Simulation summary

| compound | space group | case | method | result |
|---|---|---|---|---|
| NbPd | - | (100)-cut slab, roughly 9 angstroms thick, using the ordered phase's crystallographic axes, outermost niobium atoms replaced by hafnium | HSEsol | vacuum work function 4.18 eV |
| tetragonal CrNi14Cu | P4/mmm, No. 123 | neutral vacant Ni site (site 2 of 5), 32-site supercell, all Δμ = 0 relative to the elemental phases | DFT-PBEsol | E_f 1.49 eV |